DFT results

## InCd2CuSe4 (space group Cm, #8), neutral cadmium-on-indium antisite defect (Cd_In), 32-atom simulation cell, with respect to the elemental phases
vdW-DF2 results
remark: doubtful: it includes the strain energy of another functional's geometry
formation energy: 0.15 eV